Calculated properties

| Crystal | Space group | Case | Functional | Surface energy per unit area [J m-2] |
|---|---|---|---|---|
| RbTlGa2Te3 | C2/m | (001) surface | r2SCAN+rVV10 | 0.36 |
| Zr2OsPtSb2 | P-4m2 | (001) surface | r2SCAN | 1.72 |